crystal, symmetry, system, theory, remark, result
beta-trisilicon tetranitride, -, "iron at an interstitial site, neutral, 2 unpaired electrons, 1e20 defects/cm³, averaged over directions", r²SCAN + T-matrix and Boltzmann transport, "this method missed its lab check; leaves out scattering by the defect's spin or reorientation; may not be converged in the phonon mesh; this method makes the pure crystal's conductivity far too high; rough, as an atom is too loosely held to be harmonic", "κL (300 K, massless defect, IFC perturbation only) 124 W/(m·K)"
α-cristobalite SiO2(101) slab with single (Q3) silanols at a coverage of 4.9 nm⁻², -, "O atom (in C4H13N2O3Si; bonded to H and O; accepting an H bond from O, donating an H bond to O) of the adsorbed product of the step O-SiH(NMe2)2* + O3 → O-Si(NMe2)2(OOOH)* (earlier: SiH(NMe2)3 binds at O-H and loses NMe2 as HNMe2), coverage 0.61 per nm²", r²SCAN ΔSCF on r²SCAN+rVV10 geometries, "its lab check passed, but had no case like this; the product may have lower forms", initial-state term of ΔEB(O 1s) relative to the substrate line 2.02 eV
RhAl (rhodium aluminide), "Pm-3m, cubic", "copper diffusing by the vacancy mechanism, on Rh's site, paired with a vacancy of Rh", PBEsol on r²SCAN geometries, the same calculation in r2SCAN missed its lab check; an upper bound, diffusion activation energy at constant vacancy concentration 3.39 eV
rhenium interstitial in amorphous Ir45Ta55, -, "relaxed from the largest voids, mean over sites", r²SCAN, this method missed its lab check; a learned potential made the glass; single hops understate the barrier to diffusion, lowest single-hop migration barrier 1.58 eV